{"formula": "Hf2Rh", "sg": "Fd-3m", "case": "neutral Hf-on-Rh antisite, 24-atom cell", "xc": "r²SCAN", "mean density of states in a window of roughly ±0.4 eV centred on E_F [states/eV per atom]": 0.794}